DFT results

When a neutral Co vacancy in Ti3NbRu3Co (space group Amm2) (32-atom cell) is calculated with r2SCAN meta-GGA, the mean outward displacement of first-shell atoms from the defect site is -0.017 angstrom and the maximum change in position of a host atom is 0.065 angstrom.
We ran PET-OMAD-S (machine-learned potential) on CuGa$_{3}$P$_{2}$Se$_{2}$ (space group P$\bar{4}$m2) and found that its elastic stiffness constant C$_{44}$ is 48.09 GPa and its ν (Hill average) is 0.289.
In experiments on undoped MnF2 (rutile, P42/mnm), the band gap is 9.0 eV. When a Co atom occupying a Mn lattice site in manganese(II) fluoride (space group Pbcn) (1 in every 8 substituted) is calculated with BEEF-vdW (remark: doubtful), the theoretical largest eigenvalue gap in the neighborhood of the Fermi level is 1.018 eV.
We ran r2SCAN+rVV10 on a Mn atom occupying a Hg lattice site in β-mercury sulfide (1 in every 16 substituted) and found that its total magnetic moment per cell is 4.926 μB and its maximum spin magnetic moment on a single atom is 4.295 μB.
We ran r2SCAN meta-GGA on the (001) surface plane of BiMg$_{8}$ (space group I4/mmm) (8.9-Å-thick slab) and found that its theoretical bandgap is 0.00 eV.
We ran PET-OMAD-S (machine-learned potential) on the (010) surface of BiTeS (space group C2/m) (6.4 Å film) and found that its surface energy is 0.45 J/m2.
When Ni$_{4}$P$_{4}$Sc$_{3}$ (space group C2/m) is calculated with r2SCAN meta-GGA, the density of electronic states g(E) within roughly 0.4 eV on either side of the Fermi level is 0.351 states/eV per atom.
We ran DFT-LDA on a N atom occupying a C lattice site (site 5 of 5) in C$_{5}$Si$_{2}$Ti$_{2}$W (space group R3m) (20% N doping) and found that its density of electronic states g(E) within roughly 0.4 eV on either side of the Fermi level is 0.257 states/eV per atom.
When Ag$_{6}$Pt$_{5}$ (space group C2/m) is calculated with PET-OMAD-S (machine-learned potential), the minimum optical phonon frequency ω$_{min}$ at the Γ point (imaginary modes negative) is 49.16 cm^-1.
We ran vdW-DF3-opt2 on GeLaPt$_{2}$ (space group Pnma) and found that its density of electronic states g(E) within roughly 0.4 eV on either side of the Fermi level is 0.366 states/eV per atom.
When Sb substituting for Te in TeI4 (space group P-1) (1 in 6) is calculated with rVV10, the substitutional energy is -0.32 eV.
When the (010) surface of Ba2SrSn2Sb4 (space group C2/m) (5.3 Å film) is calculated with DFT-LDA (remark: doubtful: it includes the strain energy of another functional's geometry), the surface energy is 0.55 J/m2.
We ran r2SCAN meta-GGA on the neutral Pd vacancy (next to 10 Cu and 2 Pd) in Cu$_{5}$Pd$_{3}$ (space group Cmmm) (32-atom simulation cell) and found that its density of electronic states g(E) within roughly 0.4 eV on either side of the Fermi level is 0.413 states/eV per atom.
We ran WC on Ge$_{3}$MoSiW (space group Cm) (remark: doubtful: it includes the strain energy of another functional's geometry) and found that its heat of formation is -0.16 eV atom⁻¹.
When Pd$_{3}$Pt (space group P$\bar{6}$m2) is calculated with HSE06 hybrid DFT (remark: doubtful: it includes the strain energy of another functional's geometry), the heat of formation is 0.00 eV atom⁻¹.
When Bi$_{2}$IO$_{4}$Pr (space group P4/mmm) is calculated with HSE12 (remark: doubtful: the run may have ended in a false, metastable or unconverged electronic or spin state), the maximum spin magnetic moment on a single atom is 1.858 μB.